First-principles data

| compound | system | theory | remark | thermochemical threshold at 0 K [eV] |
|---|---|---|---|---|
| gas-phase dissociative electron attachment e⁻ + InMe3(C2H4) → InMe3⁻ + C2H4 | - | ωB97M-V//ωB97X-D3(BJ) | not checked against measurements | 0.06 |
| gas-phase dissociative electron attachment e⁻ + Si(O)MeCl → SiMeCl⁻ + O | - | B2GP-PLYP-D3(BJ)//ωB97X-D3(BJ) | not checked against measurements | 5.34 |
| gas-phase negative ion formation via e⁻ + WOI₂ → WOI⁻ + I | - | ωB97M-V//ωB97X-D3(BJ) | not checked against measurements; a ground state's spin is unsure | 1.26 |
| gas-phase dissociative ionization e⁻ + SbH2Et → SbHEt + H⁺ + 2 e⁻ | - | ωB97M-V//ωB97X-D3(BJ) | not checked against measurements | 16.26 |
| gas-phase dissociative electron attachment e⁻ + InMe(NCO) → InMe⁻ + NCO | - | r2SCAN-D4//ωB97X-D3(BJ) | not checked against measurements | 2.41 |
| the gas-phase ion-pair formation e⁻ + MoO(NH2)2 → Mo(NH2)2⁺ + O⁻ + e⁻ | - | ωB97M-V//ωB97X-D3(BJ) | not checked against measurements; a ground state's spin is unsure | 11.89 |
| gas-phase dissociative electron attachment e⁻ + Hf(OiPr) → Hf + OiPr⁻ | - | r2SCAN-D4//ωB97X-D3(BJ) | not checked against measurements; an atom's spin-orbit lowering may be too small | 3.55 |
| dissociation of an isolated COBr molecule into CO and Br⁻ upon capture of a free electron | - | PBE0-D3(BJ)//ωB97X-D3(BJ) | not checked against measurements | -3.05 |
| the gas-phase dissociative ionization e⁻ + MoOCl(NH2) → MoOCl⁺ + NH2 + 2 e⁻ | - | ωB97M-V//ωB97X-D3(BJ) | not checked against measurements; a ground state's spin is unsure | 11.99 |
| dissociation of an isolated BFI molecule into BI and F⁻ upon capture of a free electron | - | r2SCAN-D4//ωB97X-D3(BJ) | not checked against measurements | 2.70 |
| gas-phase electron-impact dissociative ionization TaH₂Cl + e⁻ → Cl⁺ + TaH₂ + 2e⁻ | - | ωB97M-V//ωB97X-D3(BJ) | not checked against measurements; a ground state's spin is unsure | 18.26 |
| the gas-phase dissociative ionization e⁻ + Mo(C2H4) → Mo + C2H4⁺ + 2 e⁻ | - | B2GP-PLYP-D3(BJ)//ωB97X-D3(BJ) | not checked against measurements | 11.16 |
| the gas-phase dissociative electron attachment e⁻ + AlH2(NHtBu) → AlH(NHtBu)⁻ + H | - | r2SCAN-D4//ωB97X-D3(BJ) | not checked against measurements | 2.57 |
| gas-phase ion-pair formation e⁻ + SnMeCl2 → SnCl2⁻ + CH3⁺ + e⁻ | - | CCSD(T)//ωB97X-D3(BJ) | not checked against measurements | 9.15 |
| the gas-phase dissociative electron attachment e⁻ + GaCl2Br → GaClBr⁻ + Cl | - | PBE0-D3(BJ)//ωB97X-D3(BJ) | not checked against measurements | 1.01 |
| reaction WOCl₄(AsH₃)(g) + e⁻ → WCl₄(AsH₃)⁺(g) + O⁻(g) + e⁻ | - | ωB97M-V//ωB97X-D3(BJ) | not checked against measurements | 11.94 |
| gas-phase ion-pair formation e⁻ + Sn(iPr)(NMe2) → Sn(NMe2)⁺ + iPr⁻ + e⁻ | - | PBE0-D3(BJ)//ωB97X-D3(BJ) | not checked against measurements | 8.71 |
| the gas-phase dissociative ionization e⁻ + SnMe3(NH2) → SnMe3 + NH2⁺ + 2 e⁻ | - | r2SCAN-D4//ωB97X-D3(BJ) | not checked against measurements | 14.15 |
| gas-phase DEA pathway from Ba(OH)₂ to the fragment anion OH⁻ and its neutral counterpart Ba(OH) | - | ωB97M-V//ωB97X-D3(BJ) | not checked against measurements | 2.87 |
| gas-phase ion-pair formation e⁻ + BH2(tBu) → BH2⁻ + tBu⁺ + e⁻ | - | CCSD(T)//ωB97X-D3(BJ) | not checked against measurements; a ground state's spin is unsure | 10.64 |
| gas-phase dissociative electron attachment e⁻ + RuEt(CO)2 → Ru(CO)2⁻ + C2H5 | - | ωB97M-V//ωB97X-D3(BJ) | not checked against measurements | 1.44 |
| gas-phase dissociative electron attachment e⁻ + NtBu → (CH3)2CN + CH3⁻ | parent molecule: tert-butylnitrene | ωB97M-V//ωB97X-D3(BJ) | not checked against measurements | 0.70 |
| gas-phase dissociative ionization e⁻ + MoCpMe(CO)3 → MoMe(CO)3 + Cp⁺ + 2 e⁻ | - | ωB97M-V//ωB97X-D3(BJ) | not checked against measurements | 12.54 |
| dissociation of an isolated C₂F₄ molecule into C₂F₃ and F⁻ upon capture of a free electron | parent molecule: tetrafluoroethylene | ωB97M-V//ωB97X-D3(BJ) | not checked against measurements | 2.16 |